First-principles data

| compound | case | theory | result |
|---|---|---|---|
| isolated Ba⁰–W⁰ atom pair | energetically lowest electronic state obtained | scalar-relativistic r²SCAN | highest occupied one-electron energy level at an internuclear separation of 0.9 Å -4.61 eV; highest occupied one-electron energy level at an internuclear separation of 1 Å -4.48 eV; highest occupied one-electron energy level at an internuclear separation of 1.1 Å -4.49 eV; highest occupied one-electron energy level at an internuclear separation of 1.2 Å -4.17 eV; highest occupied one-electron energy level at an internuclear separation of 1.3 Å -4.49 eV; highest occupied one-electron energy level at an internuclear separation of 1.4 Å -3.57 eV |
| isolated N⁰–Pb⁰ atom pair | energetically lowest electronic state obtained | scalar-relativistic r²SCAN | highest occupied one-electron energy level at an internuclear separation of 1.1 Å -2.95 eV; highest occupied one-electron energy level at an internuclear separation of 1.2 Å -3.86 eV; highest occupied one-electron energy level at an internuclear separation of 1.3 Å -4.73 eV; highest occupied one-electron energy level at an internuclear separation of 1.4 Å -5.45 eV; highest occupied one-electron energy level at an internuclear separation of 1.5 Å -6.01 eV; highest occupied one-electron energy level at an internuclear separation of 1.6 Å -6.45 eV |
| isolated C⁰–Te⁰ atom pair | energetically lowest electronic state obtained | scalar-relativistic r²SCAN | highest occupied one-electron energy level at an internuclear separation of 1.6 Å -6.13 eV; highest occupied one-electron energy level at an internuclear separation of 1.8 Å -6.74 eV |
| isolated In⁰–Ta⁰ atom pair | energetically lowest electronic state obtained | scalar-relativistic r²SCAN | highest occupied one-electron energy level at an internuclear separation of 2.6 Å -4.28 eV |